compound & space group & case & functional & remark & solution energy of Zn relative to bulk Zn and bulk Al [eV] \\
\hline
Ti$_2$AlC & P6$_3$/mmc, hexagonal & substitutional zinc impurity at the aluminum site ($\mathrm{Zn_{Al}}$) & RPBE on r2SCAN geometries & not checked against measurements & 0.66 \\